Calculated properties

cubic Zr12Co6Bi (Im-3) / r2SCAN / DOS(EF) (with SOC): 1.13 per eV per atom
tetragonal Co8Pt (I4/mmm) / r2SCAN / DOS(EF) (with SOC): 0.73 per eV per atom / binding energy per atom relative to free atoms (SOC included): 4.70 eV atom⁻¹
tetragonal Ba2AuZn3Sn4 (P-4m2) / r2SCAN / DOS(EF) (with SOC): 0.30 per eV per atom
Cu14AuZn (Amm2) / r2SCAN / DOS(EF) (with SOC): 0.29 per eV per atom
La3AuGe (P-1) / r2SCAN / DOS(EF) (with SOC): 0.71 per eV per atom
cubic TiV2W (F-43m) / r2SCAN / DOS(EF) (with SOC): 0.91 per eV per atom / binding energy per atom relative to free atoms (SOC included): 5.36 eV atom⁻¹
Ta2NiAs (P21/m) / r2SCAN / DOS(EF) (with SOC): 0.49 per eV per atom
monoclinic Ni7Pt5 (P2) / r2SCAN / DOS(EF) (with SOC): 0.80 per eV per atom / binding energy per atom relative to free atoms (SOC included): 4.90 eV atom⁻¹